tetragonal Zn4PdPt2 (space group I4/mmm, tetragonal) | BEEF-vdW | enthalpy of formation: -0.5 eV per atom